First-principles data

monolayer of MoS2, then modified (S replaced by Cl: 8.6 per nm²), recoil ejection of MoCl from the surface, kick along the outward normal to the group MoCl as a whole with ligands that it shared with its neighbours, which has 3 Mo-S, 2 Mo-Cl and 2 Cl-Mo bonds to the surface and whose Mo lies 1.97 Å below the highest atom, 1.40 nm² cell at 0 K by DFT (r2SCAN) (remark: on a coarse k-mesh that may miss the band edges) -> calculated bandgap (Eg) of the slab model before recoil momentum is imparted 0.19 eV